{"formula": "indium(III) phosphide (InP)", "case": "(110) slab, around 10 Å in thickness", "xc": "PW91", "N(E) within ~0.2 eV of EF [states/eV per atom]": 0.519}
{"formula": "(110) monoclinic ordered W₀.₈Mo₀.₂ surface", "sg": "C2/m", "case": "12.7 Å thick layer", "xc": "optB88-vdW", "remark": "doubtful: it includes the strain energy of another functional's geometry", "E_surf [J/m²]": 3.7}
{"formula": "cubic mercuric telluride (HgTe)", "sg": "F-43m", "case": "(110) facet, 9.4 Å thick layer", "xc": "PBE", "CBM depth below vacuum [eV]": 4.3, "observed": "HgTe (F-43m): electron affinity 5.5 eV"}
{"formula": "(11-20) trigonal Cd₃S₂Se surface", "sg": "P-3m1", "case": "7.7 Å thick layer", "xc": "r²SCAN+D4", "ionization potential (IP) [eV]": 5.4}
{"formula": "trigonal GaBBi₂", "sg": "P3m1", "case": "neutral missing Ga atom, 36-atom supercell, referenced to the pure elements", "xc": "PBE", "energy of formation [eV]": -0.6}
{"formula": "tetragonal GeC₃", "sg": "P-4m2", "case": "neutral interstitial Li atom, 32 atoms per supercell", "xc": "optB88-vdW", "computed largest energy gap near the Fermi level [eV]": 1.442, "computed gap between the highest occupied and lowest unoccupied levels [eV]": 0.000}
{"formula": "MgTaN2", "case": "(110) film, about 9 Å thick ({100} on the underlying cubic axes), with Ca for the outermost Mg", "xc": "PBEsol", "computed band gap [eV]": 0.0}
{"formula": "PtPdSe4", "sg": "P21/c", "case": "(010) surface, 11.8 Å film", "xc": "PBEsol", "E_surf [J/m²]": 0.6}